Computed values

With r²SCAN, we obtain for Na3BaCa2Sb2Bi (Amm2) a hole effective mass m<sub>h</sub>* harmonically averaged over directions of 0.337 m0 and a mixing energy relative to Na<sub>3</sub>Ba<sub>3</sub>Sb<sub>2</sub>Bi and Na<sub>3</sub>Ca<sub>3</sub>Sb<sub>2</sub>Bi in the P-62m structure of 6.146 meV atom⁻¹.
With rVV10, we obtain for Nb<sub>3</sub>SBr<sub>7</sub> (P3m1, No. 156) a hole effective mass m<sub>h</sub>* harmonically averaged over directions of 3.598 m0.